First-principles data

| Compound | Symmetry | Functional | Result |
|---|---|---|---|
| PbSi6C2Ge5 | R3m | MACE-MPA-0 (machine-learned potential) | Hill shear modulus 30.97 GPa; Young's modulus (Voigt–Reuss–Hill average) 81.96 GPa; c11 126.2 GPa; c12 58.83 GPa; c13 46.46 GPa; c33 140.1 GPa |
| BaRuIrAs2 | I-4m2 | r²SCAN | unit cell dimension a 4.118 Å; length of lattice vector c 12.73 Å; density 8.931 g/cc; ⟨dNN⟩ 2.641 Å |